Q: What does DFT (PBEsol) give for CuAuRb2Te2 [C2/m] (remark: without LO-TO splitting)?
A: The highest phonon wavenumber at q = 0 (without LO–TO splitting) is 273 cm^-1.

Task: estimate the MS1 result for the (110) surface of Ag2RhMg3 [P4/mmm] (11.2 Å film).
Answer: WF 4.03 eV

Task: estimate the PBEsol+D3 result for spinel In2CdO4 [Fd-3m] (remark: doubtful: it includes the strain energy of another functional's geometry).
Answer: ΔEf -1.58 eV/atom

Q: What does DFT (LDA) give for the (010) surface of ordered In0.25Al0.75P0.5As0.5 [Cm] (8.0 Å film)?
A: The E_vac − E_VBM is 5.58 eV.

Q: What does hybrid DFT (HSE06) give for Np3YH8 [Pm-3m] (remark: doubtful: the cells may be in different spin or electronic states, so their differences needn't come from the stated change)?
A: The atomic volume is 12.6 Å³ per atom.

Task: estimate the DFT (r2SCAN) result for FrNa2LiCu2P2 [C2/m].
Answer: ΔEf -0.44 eV/atom

Task: estimate the DFT (r2SCAN) result for a (100) surface slab of PtTe5 (about 10 Å thick).
Answer: theoretical Eg 0.00 eV

Q: What does PET-MAD-S 1.6 (machine-learned potential) give for Sn4PbHgTeSSe4 [Cmmm]?
A: The highest phonon frequency at q = 0 for the cell used in the calculation is 144.4 cm^-1.